First-principles data

* lanthanum trialuminide [Cmcm]: r2SCAN meta-GGA average Bader charge of La 1.33 e
* YbP$_5$ [P2$_1$]: r2SCAN meta-GGA average Bader charge of Yb 1.63 e, average Bader charge of P -0.33 e
* SrLaPd2In4 [Amm2]: r2SCAN meta-GGA average Bader charge of Sr 1.34 e, average Bader charge of La 1.44 e, average Bader charge of Pd -1.09 e, average Bader charge of In -0.15 e
* Y$_2$MgPd$_2$ [Immm]: r2SCAN meta-GGA average Bader charge of Y 1.56 e, average Bader charge of Mg 1.30 e, average Bader charge of Pd -2.21 e
* Sr2Pt3AgGa4 [P-4m2]: r2SCAN meta-GGA average Bader charge of Sr 1.44 e, average Bader charge of Pt -1.35 e, average Bader charge of Ag -0.38 e, average Bader charge of Ga 0.39 e
* Ti5TaAl4 [P4/mmm]: r2SCAN meta-GGA average Bader charge of Ti 0.82 e, average Bader charge of Ta -0.95 e, average Bader charge of Al -0.78 e
* monoclinic Li1 Na2 S4 U1 [P2/m, #10]: r2SCAN meta-GGA average Bader charge of Na 0.86 e, average Bader charge of Li 0.91 e, average Bader charge of U 2.18 e, average Bader charge of S -1.20 e
* YCBr [C2/m]: r2SCAN+rVV10 average Bader charge of Y 1.91 e, average Bader charge of C -1.17 e, average Bader charge of Br -0.74 e
* CsTl$_2$Sc$_3$F$_{12}$ [R$\bar{3}$m]: r2SCAN meta-GGA average Bader charge of Cs 0.93 e, average Bader charge of Tl 0.88 e, average Bader charge of Sc 2.26 e, average Bader charge of F -0.79 e
* MgRh$_2$Al$_{10}$ [Cmcm]: r2SCAN meta-GGA average Bader charge of Mg 1.62 e, average Bader charge of Rh -4.92 e, average Bader charge of Al 0.82 e
* SrLaCuSe$_3$ [Pnma]: r2SCAN+rVV10 average Bader charge of Sr 1.50 e, average Bader charge of La 1.83 e, average Bader charge of Cu 0.30 e, average Bader charge of Se -1.21 e
* Ca8P5Se [I-4]: r2SCAN meta-GGA average Bader charge of Ca 1.41 e, average Bader charge of P -1.95 e, average Bader charge of Se -1.52 e
* AuSb [P6$_3$/mmc]: r2SCAN meta-GGA average Bader charge of Au -0.47 e, average Bader charge of Sb 0.47 e
* YAuTe$_2$ [Amm2]: r2SCAN+rVV10 average Bader charge of Y 1.81 e, average Bader charge of Au -0.46 e, average Bader charge of Te -0.67 e
* C12H20N2NiO12 [P-1]: r2SCAN+U+rVV10 average Bader charge of N -1.35 e, average Bader charge of H 0.47 e, average Bader charge of Ni 1.43 e, average Bader charge of C 0.60 e, average Bader charge of O -1.28 e
* Mn$_2$ZnAl [P4/mmm]: r2SCAN meta-GGA average Bader charge of Mn -0.02 e, average Bader charge of Zn -0.52 e, average Bader charge of Al 0.56 e
* tetragonal Fe2 Nd1 Si2 [I4/mmm, #139]: r2SCAN meta-GGA average Bader charge of Nd 1.49 e, average Bader charge of Fe 0.08 e, average Bader charge of Si -0.82 e
* Na$_4$Ac$_3$PuS$_8$ [R$\bar{3}$m]: r2SCAN+rVV10 average Bader charge of Na 0.87 e, average Bader charge of Ac 2.04 e, average Bader charge of Pu 1.84 e, average Bader charge of S -1.43 e
* Y$_2$MnPt$_3$Ge$_4$ [P$\bar{4}$m2]: r2SCAN meta-GGA average Bader charge of Y 1.80 e, average Bader charge of Mn 0.66 e, average Bader charge of Pt -1.38 e, average Bader charge of Ge -0.03 e
* VPd$_3$Pt [Cmcm]: r2SCAN meta-GGA average Bader charge of V 1.35 e, average Bader charge of Pd -0.22 e, average Bader charge of Pt -0.67 e
* Ba2LuIrO6 [Fm-3m]: r2SCAN meta-GGA average Bader charge of Ba 1.58 e, average Bader charge of Lu 2.16 e, average Bader charge of Ir 2.04 e, average Bader charge of O -1.23 e
* Y3AlSi2 [Pnma]: r2SCAN meta-GGA average Bader charge of Y 1.49 e, average Bader charge of Al 0.52 e, average Bader charge of Si -2.50 e
* ZrNb$_4$S$_8$ [P6$_3$/mmc]: r2SCAN meta-GGA average Bader charge of Zr 2.11 e, average Bader charge of Nb 1.51 e, average Bader charge of S -1.02 e
* Y$_8$MgAg$_2$ [C2/m]: r2SCAN meta-GGA average Bader charge of Y 0.98 e, average Bader charge of Mg -2.25 e, average Bader charge of Ag -2.80 e